First-principles data

Task: estimate the harmonic transition-state theory on optB88-vdW//rev-vdW-DF2 result for the reaction CCO* → CO* + C* on Mo(111) (remark: the same calculation in rev-vdW-DF2 missed its lab check on barriers).
Answer: lg(k_fwd/s⁻¹) at 200 °C 6.2, lg(k_fwd/s⁻¹) at 300 °C 7.4, lg(k_fwd/s⁻¹) at 400 °C 8.3 and log10 of the site-normalized backward rate constant in s⁻¹ at unit coverages, 300 °C 11.2

Task: estimate the harmonic transition-state theory on RPBE//rev-vdW-DF2 result for the reaction Ru(EtCp)(dmpd)* → Ru(CH3C(CH)CHC(CH2)CH3)(EtCp)* + H* on Ru(0001) precovered with 7.5 NH per nm² (1.59 nm² cell, dmpd: 2,4-dimethylpentadienyl) (remark: may be too fast, as any rise to the separated fragments isn't counted; the reactant is unbound in this method, so this means little).
Answer: lg(k_fwd/s⁻¹) at 200 °C -3.2, lg(k_fwd/s⁻¹) at 300 °C -0.4 and lg(k_fwd/s⁻¹) at 400 °C 1.6

Task: estimate the harmonic transition-state theory on optB88-vdW//rev-vdW-DF2 result for CF4* dissociation to CF3* + F* at the (211) surface of rhodium (remark: the same calculation in rev-vdW-DF2 missed its lab check on barriers).
Answer: lg(k_fwd/s⁻¹) at 200 °C -2.4, lg(k_fwd/s⁻¹) at 300 °C 0.4, lg(k_fwd/s⁻¹) at 400 °C 2.3, log10 of the site-normalized backward rate constant in s⁻¹ at unit coverages, 300 °C -7.2 and log₁₀ of the surface reaction probability per collision from the gas phase at 300 °C -12.2

Q: What does harmonic transition-state theory on RPBE//rev-vdW-DF2 give for the surface step Ir(CH2CHCH2)* + O* → Ir(CH2CHCH)* + OH* on the (111) face of iridium?
A: The log10 of the forward rate constant in s⁻¹ at 200 °C, per site at unit coverages is -4.9, the log10 of the forward rate constant in s⁻¹ at 300 °C, per site at unit coverages is -1.9, the log10 of the forward rate constant in s⁻¹ at 400 °C, per site at unit coverages is 0.2 and the log10 of the site-normalized backward rate constant in s⁻¹ at unit coverages, 300 °C is 5.4.